Q: What does r²SCAN give for MgNiGe in Pnma?
A: The plasma energy in r2SCAN is 4.62 eV, the Drude lifetime of the electrons at 300 K is 12.8 fs, the rise of the phonon-limited resistivity with temperature at 300 K is 0.362 % per K, the ratio of the highest to the lowest resistivity by direction is 2.49 and the phonon-limited resistivity at 300 K along the best direction is 12.76 μΩ cm.

Task: estimate the r²SCAN result for a (100)-oriented surface of tetragonal TiTa$_4$Nb$_4$ in I4/mmm.
Answer: surface energy 2.3 J/m²

Q: What does a thermal average over PBEsol's bands (fitted to HSE06's, with spin-orbit coupling) give for tetragonal Cs$_2$HgGeTe$_4$ in I$\bar{4}$2m?
A: The electrons' conductivity mass on HSE06's bands is 0.385 mₑ.

Task: estimate the r2SCAN+rVV10 result for orthorhombic SrSbF$_5$ in Pbcm.
Answer: density 4.79 g/cm³, energy above competing phases -38 meV/atom and cohesive energy 4.62 eV/atom

Q: What does r²SCAN give for trigonal indium tellurate (In$_2$TeO$_6$) in P321?
A: The density is 6.76 g/cm³, the energy above competing phases is -96 meV/atom and the cohesive energy is 4.26 eV/atom.

Task: estimate the r2SCAN+rVV10 result for a (010)-oriented surface of orthorhombic La$_3$Mg$_7$In$_4$ in Immm.
Answer: surface energy 1.1 J/m²

Task: estimate the Boltzmann equation in r2SCAN+U result for Fe2GeO4 in Fd-3m (temperature: 300, grain: 50) (remark: without scattering by spins).
Answer: mean lattice thermal conductivity at 300 K by the Boltzmann equation in r2SCAN+U 13.84 W/(m K), lattice thermal conductivity in its worst direction at 300 K by the Boltzmann equation in r2SCAN+U 13.05 W/(m K), ratio of the best direction's lattice thermal conductivity to the worst's at 300 K by the Boltzmann equation in r2SCAN+U 1.09 and mean lattice thermal conductivity in r2SCAN+U at 300 K in grains of 50 nm 7.2 W/(m K)

Q: What does Meep, on r2SCAN+U with the gap of HSE06 give for monoclinic Ni$_2$Mn$_3$O$_8$ in C2/m?
A: The wire-grid extinction ratio at 248 nm is 44.5 dB and the wire-grid transmittance at 248 nm is 40 %.

Task: estimate the r2SCAN+U result for Tl2TiO3 in Pnma.
Answer: magnetic moment 0.0 μB per atom

Q: What does r2SCAN, without spin-orbit coupling, over all directions give for BaLa4Ti4O15 in P3c1?
A: The electron effective mass is 3.64 electron masses.

Task: estimate the Meep, on r2SCAN result for rhombohedral VP$_6$O$_{12}$ in R$\bar{3}$.
Answer: wire-grid extinction ratio at 365 nm 8.6 dB and wire-grid transmittance at 365 nm 77 %

Task: estimate the r²SCAN result for tetragonal Re$_7$Ni$_9$ in I4/mmm.
Answer: formation energy 0.1 eV per atom